Simulation summary

Formula & Space group & System & Theory & Remark & Result \\
\hline
Re & P63/mmc & interstitial C, under 1 bar each of CH4 and H2, if no compound forms & DFT-r2SCAN & this method missed its lab check on heats of solution; beyond the dilute limit, so only a formal value & log10 of the equilibrium concentration of dissolved C in atoms per host atom at 800 °C 0.0 \\
aqueous oxidation of the Si-Si bond of Si(OH)3-SiH2PH2 (a cluster model of phosphorus-doped silicon) by peracetic acid & - & 3 further explicit waters, etchant at 1 mol/L, multistep oxidation & ωB97M-V/C-PCM//B3LYP-D4 & this method missed its lab check; in ωB97M-V/SMD it lies below a neighboring minimum, so is no barrier from that side & TS2 free energy referenced to the free reactants (H-transfer step, T = 25 °C) 58.3 kJ/mol \\
clean InAs(001) β2(2×4) & - & reaction In(CH3)3(g) → In(CH3)2* + CH3* (dissociative adsorption) at the two atoms of one dimer (bare As and bare As), the dimer is a top one, 2.96 nm² cell & transition-state theory on HSE06-D3(BJ)//r²SCAN+rVV10 & r2SCAN+rVV10 missed its lab check on barriers; a barrierless path may exist & common logarithm of the barrier-crossing frequency per free site, in s⁻¹, from the gas at 1 Torr and 400 °C -1.8; common logarithm of the barrier-crossing frequency per free site, in s⁻¹, from the gas at 1 Torr and 550 °C -1.3; common logarithm of the barrier-crossing frequency per free site, in s⁻¹, from the gas at 1 Torr and 700 °C -1.0; log10 of the rate constant in s⁻¹ from the adsorbed state at 400 °C 3.8; log10 of the rate constant in s⁻¹ from the adsorbed state at 550 °C 5.4; log10 of the rate constant in s⁻¹ from the adsorbed state at 700 °C 6.5 \\
Mg_S point defect in suspended monolayer 2H-MoS$_2$ & - & - & DFT-HSE06 & such sites, shapes and spins missed their lab check & N_↑ − N_↓ (q = 0) 2 Bohr magnetons; distance from Mg to the nearest Mo atom, charge state q = 0 2.80 Å; net Bader charge of Mg in the 0 charge state 1.51 e; N_↑ − N_↓ (q = -1) 1 Bohr magnetons; distance from Mg to the nearest Mo atom, charge state q = -1 2.70 Å; net Bader charge of Mg in the -1 charge state 1.50 e \\
InAl3P4 & P-43m & Co on In's site, an ordered alloy & DFT-r2SCAN & - & cobalt Bader net charge at a total defect charge of +1 0.46 e; cobalt Bader net charge at a total defect charge of -1 0.63 e \\
wurtzite GaN with 2.08% Li and 4.17% Si on the cation sublattice & - & stress-free, one quasi-random Ga45Si2LiN48 cell, lowest unconstrained path found for polarization reversal in 48 formula units & r²SCAN+rVV10 & not checked against measurements & switching barrier E$_b$ 114.4 meV per formula unit \\
P_Si–H complex near the interface of HfO$_2$/SiO$_2$ on Si$_{0.75}$Ge$_{0.25}$(001) strained to Si & - & 2.1 Å into the Si0.75Ge0.25 from interface 1, the upper (001) face of Si0.75Ge0.25 against SiO2 & HISS & one site in one model; includes a wider rearrangement of the stack; not checked against measurements & passivation reaction energy relative to H$_2$ molecules, with the Fermi level at Si$_{0.75}$Ge$_{0.25}$ midgap (negative if exothermic) -0.79 eV \\
reaction RuCl4* → RuCl3* + Cl* on Ru/Si-terminated CsCl-type RuSi(110) precovered with 4.1 I per nm² & - & surface cell area 0.97 nm² & optB88-vdW//rev-vdW-DF2 & the same calculation in rev-vdW-DF2 missed its lab check on clean surfaces' barriers; the saddle has no imaginary mode on a rigid slab; the layer rearranges into a higher form than its reference, and a lower one may exist & TS energy vs. gas-phase reactant -2.32 eV; transition-state energy relative to that on the clean surface, both referenced to the gas phase 1.56 eV \\
dissociation of adsorbed Rh(CH$_2$CHCH$_2$)(CO)$_2$ to adsorbed Rh(CO)$_2$ and CH$_2$CHCH$_2$ on the Rh(111) surface with NH preadsorbed at a coverage of 6.0 nm⁻² & - & 1.01 nm² cell & harmonic transition-state theory on rev-vdW-DF2 & this method missed its lab check on clean surfaces' barriers; the layer rearranges into a higher form than its reference, and a lower one may exist; the barrier may be too high, as the path starts above the reactants' lowest state; DFT didn't follow the whole path; may be too fast, as any rise to the separated fragments isn't counted & log10 k$_{fwd}$ (s⁻¹) at 200 °C -1.5; log10 k$_{fwd}$ (s⁻¹) at 300 °C 0.9; log10 k$_{fwd}$ (s⁻¹) at 400 °C 2.5 \\
amorphous SiO$_2$ with 2.1 OSiMe3 and 2.1 OH groups per nm² & - & recoil ejection of Si(OH)2 from the surface, kick along the outward normal to the group Si(OH)2 as a whole, which has 2 Si-O bonds to the surface and whose Si lies 4.83 Å below the highest atom, 1.45 nm² cell at 0 K & r²SCAN molecular dynamics & not checked against measurements; a learned potential made the glass & outward translational energy of desorbed SiO(OH)$_2$ (estimated, 18.39 eV recoil) 1.39 eV; outward translational energy of desorbed SiO(OH)$_2$ (estimated, 19.4 eV recoil) 2.32 eV \\
parallel-plate capacitor of wurtzite-type Al$_{0.67}$Sc$_{0.33}$N(0001) with both Mo(110) plates grounded & - & 8 cation planes thick, ordered alloy with zigzag chains of the rarer cation, bcc Mo strained to fit the film, single domain, with Ga in place of all the outermost cations at its top interface, polarized toward the top interface & RPBE on r²SCAN+rVV10 geometries & not checked against measurements & out-of-plane internal field E$_{int}$ in the film (positive if parallel to the polarization) 5.7 MV/cm \\
amorphous In-Zn oxide (In:Zn = 1:3) & - & Zn atom (bonded to 4 O at 1.91 to 1.99 Å), defect-free, quenched sample 6 & LAK on r²SCAN geometries & such values missed their lab check; a learned potential made the glass & zinc-67 quadrupolar coupling C_Q 22.7 MHz \\